With r²SCAN with semicore states, we obtain for an O atom (bonded to 1 In, 1 Ga and 2 Zn at 1.83 to 2.17 Å) in a-InGaZnO₄ (cooling rate 3 K/ps) (defect-free, melt-quenched sample 2) (remark: such values missed their lab check; a learned potential made the glass) a ¹⁷O QCC (C_Q) of 3.28 MHz.
Calculations on C interstitial at the asymmetric Σ75 (3 4̄ 0)/(2 1̄1 10) grain boundary in fcc Cu (misorientation 52.2°) (site no. 3 of 70 in order of increasing energy from a machine-learning potential, 1.04 solutes per nm²) with r²SCAN + Landauer transport (remark: this method missed its lab check on pure metals' clean boundaries; may depend on the cell's size; may not be converged) yield a RA_doped − RA_clean of 0.079 fΩ m², a specific resistance of 0.275 fΩ m², a mean electron reflectivity of 24.3 % and a specific Landauer conductance (per unit area) of 0.8843 ×10¹⁵ S/m².
With HSE06+rVV10 on r²SCAN+rVV10 geometries, we obtain for single Co atom on free-standing monolayer 1H-WS₂ with a V_WS3 vacancy complex (one W and three neighbouring S, cut from the upper face) (remark: the same calculation in r2SCAN+rVV10 missed its lab check) an E_bind at the most favourable binding site, free-atom reference, positive when bound of 4.33 eV, a saddle-point energy for permeation relative to the free atom of -4.24 eV, an energy change from an adatom on the pristine sheet to the most stable site of -3.20 eV and a saddle-point energy for permeation through the sheet, relative to an adatom on the pristine sheet of -3.11 eV.
Calculations on the reaction Si2H6(g) + H* → SiH3* + SiH4(g) (exchange with a surface group; the molecule's Si atom gives one of its own H atoms to the leaving group, and takes the surface's) at a surface Si atom on H-covered Si(001)-2×1, strained by +1.5% in its plane (2.44 nm² cell) with r²SCAN+rVV10 yield a length of the newly formed Si-Si bond in the product of 2.34 angstrom and a Si–H distance for the bond formed in the reaction, in the product of 1.49 angstrom.
With PBE0-D3(BJ)/SMD//B3LYP-D4, we obtain for the breaking of the Ge-Sn bond in a cluster model of GeSn, Ge(OH)₃-SnH₃, on reaction with HF in the aqueous phase (microsolvated by 3 extra waters, 1 mol/L etchant, associative route) (remark: this method missed its lab check; the change with temperature is unreliable) a log10 of the Eyring rate constant per bond (s⁻¹) at 80 °C and 1 M etchant of -7.5.
Calculations on thermal ALD of Ir on Ir(111) using IrF₆ and B₂H₆ (doses: 10 Pa for 2 s then 100 Pa for 10 s, with 5 s purges) with a mean-field microkinetic model on optB88-vdW//rev-vdW-DF2 (worse than guessing on published processes) (remark: this model missed its lab check; saturation is unsure, as dense layers rebuild the surface; no growth of Ir, with solid B favoured; that may be false, as this functional puts deposition too far uphill) yield a net Ir GPC at 100 °C of 0.00 atoms/nm².
With ωB97X-D3(BJ), we obtain for gaseous CoH(CO) (name: carbonylhydridocobalt) a Co–H separation of 1.591 angstrom, a Co–C separation of 1.843 angstrom and a C–Co–H valence angle of 180 °.
With PW6B95-D3(BJ)//ωB97X-D3(BJ), we obtain for the gas-phase ligand exchange Ir(MeCp)(chd) + Al(CH3)3 → Ir(CH3)(chd) + Al(MeCp)(CH3)2 (chd: 1,3-cyclohexadiene) (remark: not checked against measurements) a reaction enthalpy ΔH_r (298 K) of 170.4 kJ/mol.
Calculations on vanadium (V, which isn't a vacancy) on Zn's site in wurtzite ZnO [P63mc] (charge +2, spin 1/2, about Cs symmetry, nucleus: Zn with 4 O at 1.93 to 2.09 Å, 3.31 Å from the atom with the most spin, mean of 2 alike) with HSE06 (remark: the isotropic part lacks core polarization) yield a ⁶⁷Zn HFC tensor eigenvalue of least magnitude of 4.16 MHz, an intermediate-magnitude principal value of the ⁶⁷Zn hyperfine tensor of 4.24 MHz and a zinc-67 hyperfine interaction along the principal axis of strongest coupling of 5.25 MHz.
Calculations on As on Si's site next to interstitial O in α-quartz SiO2 [P3221] (charge +1, atom: Si with 4 O at 1.60 to 1.69 Å, 3.1 Å from the defect) with r²SCAN ΔSCF (remark: such values missed their lab check; the frozen core may make Si's shifts 10 to 20% too large) yield a Si 2p BE shift vs. pristine crystal of 1.22 eV, an initial-state Si 2p binding-energy shift with respect to the pristine crystal of 1.28 eV and a final-state relaxation contribution to the Si 2p BE shift from the perfect-lattice value of -0.06 eV.
Calculations on scission of surface-bound H₂ to 2 surface-bound H atoms on the Al/Co termination of CoAl(110) with r²SCAN+rVV10//rev-vdW-DF2 (remark: the same calculation in rev-vdW-DF2 missed its lab check; it probably has a faster way to split; the saddle is mainly another motion than the bond's breaking; the slab's lower magnetic state isn't used) yield an activation energy (E_a) relative to the adsorbed reactant state of 0.01 eV and an energy of the activated complex relative to the reactant in the gas phase of -0.03 eV.
Calculations on Mo(CO)6 adsorbed on a full inhibitor layer of 1,3-dimethylimidazol-2-ylidene (bound by IMe → IMe*; 0.9 per nm²) on amorphous Al₂O₃ with 7.2 OH/nm² (at a gas pressure of 10 Pa, in a 1.11 nm² simulation cell) with transition-state theory on r²SCAN+rVV10 (remark: not checked against measurements; one patch of a glass that a learned potential made; the slab has a lower form; with estimated vibrations) yield a base-10 logarithm of the equilibrium fractional coverage of the intact adsorbate at 250 °C, without reactions of -5.0.
Calculations on the band of the twist of CH2 bonded to C and Si (mixed with the rock of CH3 bonded to C; the lower in wavenumber of 2 such; one mode per cell) at the reacting site after the step N-H* + Si(nPr)Cl3 → N-Si(nPr)Cl2* + HCl on β-Si3N4(0001) with 6.0 NH2 and 6.0 NH per nm² (1.5 nm² cell) with r²SCAN+rVV10 (remark: not checked against measurements; the product may have lower forms) yield an I_IR per cell (E ⊥ surface) of 6.2 km/mol.
Calculations on gaseous SiF2(NHMe) (name: difluoro(methylamido)silicon) with ωB97M-V//ωB97X-D3(BJ) yield a contribution of silicon 3s atomic orbitals to the molecular orbital that loses an electron on vertical ionization of 31 %, a contribution of silicon 3p atomic orbitals to the molecular orbital that loses an electron on vertical ionization of 27 %, a contribution of nitrogen 2p atomic orbitals to the molecular orbital that loses an electron on vertical ionization of 20 %, a contribution of fluorine 2p atomic orbitals to the molecular orbital that loses an electron on vertical ionization of 11 %, a fraction of the vertically ionized orbital outside the occupied free-atom shells of 6 % and an RMS radius of the orbital vacated by vertical ionization of 1.7 angstrom.
With HSE06 ΔSCF on r²SCAN geometries, we obtain for the F_O-F_O associate in monoclinic HfO₂ (charge 0, on the O site with 3 Hf at 2.04 to 2.14 Å, atom: F with 3 Hf at 2.20 to 2.29 Å, 1 F at 2.27 Å and 5 O at 2.55 to 2.77 Å, part of the defect) (remark: such values missed their lab check, which had only other elements) a F 1s binding energy minus that of fluorine substituting for oxygen in charge state +1 of -1.45 eV.
With a collision-limit estimate on PBE0-D3(BJ), we obtain for the gas-phase reaction Si(NMe2)3(NC4H8) → Si(NMe2)3 + NC4H8 (NC4H8: pyrrolidino) (remark: not checked against measurements) a log10 of an upper bound on the high-pressure rate constant in s⁻¹ at 200 °C of -21.5, a log10 of an upper bound on the high-pressure rate constant in s⁻¹ at 300 °C of -14.1 and a log10 of an upper bound on the high-pressure rate constant in s⁻¹ at 400 °C of -8.8.
Calculations on an O vacancy with two H inside, in amorphous InZnO (cation ratio In:Zn = 1:5) with HISS (remark: a learned potential made the glass; not checked against measurements; a larger cell would probably lower r2SCAN's barrier at most sites) yield a site-to-site variation (1σ) in the lowest single-hop activation barrier for 2 metal–H → metal–H + hydroxyl with net charge 0 of 0.41 eV.
With LAK on r²SCAN geometries, we obtain for an O atom (neighbours Ga at 1.88 Å (which has 5 O), Ga at 1.89 Å (3 O), Ga at 1.95 Å (6 O); 3.36 Å from the defect) at an O vacancy (charge +1; the missing O was bonded to 2 Ga; nearest metals Ga at 1.9 Å, Ga at 2.9 Å, Ga at 3.1 Å, Ga at 3.4 Å and Ga at 3.5 Å) in amorphous Ga2O3 (remark: not checked against measurements; a learned potential made the glass; this form is never the stable one in HSE06) a Fermi contact coupling A_iso of ¹⁷O of -49.2 MHz, a ¹⁷O hyperfine coupling A_xx (smallest-magnitude principal value) of -35.6 MHz, a principal value of A(¹⁷O) with the second-largest magnitude of -35.8 MHz and a ¹⁷O hyperfine coupling A_zz (largest-magnitude principal value) of -76.2 MHz.
With HSE06 on r²SCAN geometries, we obtain for the F-43m GaAs host with silicon incorporated at 3.7% of the arsenic lattice positions (8.1×10²⁰ cm⁻³) (periodic charge-neutral doping, pristine r2SCAN lattice constants, SOC not included) (remark: not checked against measurements) a band velocity renormalization v/v_undoped at the Fermi surface (corrected for Brillouin-zone folding) of 1.02, an unfolded spectral weight at the Fermi level of 92 %, a Si character of the band at the Fermi surface of 5.3 % and a replaced-atom character of the undoped band at the Fermi surface of 2.7 %.
Calculations on one Mo atom on free-standing monolayer h-BN with a four-atom hole (one N and its three neighbours) whose 6 rim atoms are replaced by O with HSE06+rVV10 on r²SCAN+rVV10 geometries (remark: the same calculation in r2SCAN+rVV10 missed its lab check) yield an E_bind at the most favourable binding site, free-atom reference, positive when bound of 0.33 eV and an energy change from an adatom on the pristine sheet to the most stable site of -0.10 eV.
With ωB97X-D3(BJ), we obtain for gaseous As(CF3)⁺ (doublet, rearranged, cation of: (trifluoromethyl)arsenic) a zero-point vibrational energy (ZPVE) of 0.355 eV, a lowest harmonic vibrational frequency of 111 cm⁻¹ and a highest vibrational frequency in the harmonic approximation of 1481 cm⁻¹.
Calculations on the reaction Al(OCH3)* + F* + CH3OH(g) → Al(OCH3)2* + HF(g) at a top Al atom (originally bonded to 4 F and 2 O) on non-crystalline AlOF (1.39 nm² supercell with the surface rebuilt) with RPBE//r²SCAN+rVV10 (remark: not checked against measurements; one site of one small amorphous model) yield a ligand-uptake reaction energy of 0.17 eV.
With HISS, we obtain for a peroxide defect formed by hole self-trapping (charge state +2) in amorphous In-Ga-Zn-O (In:Ga:Zn = 4:1:1) (on atoms within a few Å of an O site at the top of the valence band, originally bonded to Ga at 1.83 Å, Zn at 1.94 Å, Zn at 2.10 Å, In at 2.17 Å) (remark: a learned potential made the glass; not checked against measurements, and a related check on crystals missed; a single hole may be bound too weakly; one site in one model; includes a lasting rearrangement of the glass; a lower form of another sort isn't counted) an effective correlation energy U_eff of -1.25 eV.
Calculations on the cyclo[C(CH₂CH₃)(SiH)CHCHCHCH](a) → cyclo[C(CH₂CH₃)(Si)CHCHCHCH](a) + H(a) step on a CoSi₂(111) slab with Si termination with rev-vdW-DF2 (remark: not checked against measurements) yield a reaction energy with each species adsorbed separately of -0.20 eV.
With r2SCAN, we obtain for diffusion of the Al self-interstitial along the Σ11 (113)[1-10] symmetric tilt grain boundary in L12 Al3Sc (remark: not checked against measurements) a segregation energy referenced to the identical defect in bulk Al₃Sc (negative values favor segregation) of -1.59 eV.
Calculations on Nb on Ge's site in zinc-blende GeSi [F-43m] (ordered model, charge -1, 2 unpaired electrons, no free-carrier scattering, 1e20 defects/cm³) with HSE06 (partly with r²SCAN force constants) + T-matrix and Boltzmann transport (remark: the same calculation in r2SCAN missed its lab check on dopants that give free carriers; leaves out scattering by the defect's spin or reorientation; from a small supercell, whose images affect the defect strongly; the real, disordered material conducts heat much less well) yield a κ_L (300 K, defect mass perturbation only) of 117 W/m·K and a κ_lat at room temperature with the defect modeled as a pure force-constant perturbation of 52.2 W/m·K.
With rev-vdW-DF2, we obtain for the reaction CHOH* → COH* + H* on Si-terminated IrSi(011) (axes b < a < c) a d_TS(C-H), breaking bond of 1.55 angstrom, a TS imaginary mode frequency with a frozen slab (absolute value) of 760 cm⁻¹, a Bader charge on the adsorbate in the transition state (net) of -0.06 e and a zero-point energy contribution to the forward activation barrier of -0.15 eV.
With harmonic transition-state theory on optB88-vdW//rev-vdW-DF2, we obtain for the surface reaction CH₃C(CH)N(ads) + O(ads) → CH₃C(C)N(ads) + OH(ads) on Mo(321) (remark: the same calculation in rev-vdW-DF2 missed its lab check on barriers) a common logarithm of the rate constant of the forward reaction in s⁻¹ per site, at 200 °C and unit coverages of -1.5, a common logarithm of the rate constant of the forward reaction in s⁻¹ per site, at 300 °C and unit coverages of 1.0, a common logarithm of the rate constant of the forward reaction in s⁻¹ per site, at 400 °C and unit coverages of 2.7 and a log10 of the reverse rate constant in s⁻¹ at 300 °C, per site at unit coverages of 5.8.
Calculations on a Si dangling bond (backed by two Ge and one Si) with added CH3 near the interface of HfO2/SiO2 on Si0.75Ge0.25(001) strained to Si (lower Si₀.₇₅Ge₀.₂₅ (001) face against SiO₂, interface 4, 0.6 Å into Si₀.₇₅Ge₀.₂₅) with HSE06 (remark: one site in one model) yield a total spin moment in charge state 0 of 0.00 μ_B.
With optB88-vdW//rev-vdW-DF2, we obtain for dissociation of adsorbed CO into C* and O* on Ru(101̄1) (remark: the same calculation in rev-vdW-DF2 missed its lab check) an activation energy (E_a) relative to the adsorbed reactant state of 1.59 eV and an energy of the activated complex relative to the reactant in the gas phase of -0.47 eV.
Calculations on Ga on N's site in wurtzite GaN [P63mc] (net spin 2 μB at charge 0 and 1 μB at charge -1) with r2SCAN (remark: such energies were too low in their lab check) yield a vertical excitation energy from the defect level to the CBM, initial charge state -1 of 0.78 eV and a vertical transition energy for radiative hole capture, initial charge state -1 of 1.58 eV.
With r2SCAN, we obtain for H_i in a-In-Ga-Zn-O (In:Ga:Zn = 1:1:4) (H bound to a pair of Zn atoms at distances of 1.62 and 1.96 Å, q = -1, no O closer to H than the one at 2.55 Å) (remark: a learned potential made the glass; this method's wavenumbers just missed their lab check) a highest H vibrational frequency in the harmonic approximation of 1573 cm⁻¹ and a net atomic charge of H from Bader analysis of -0.46 e.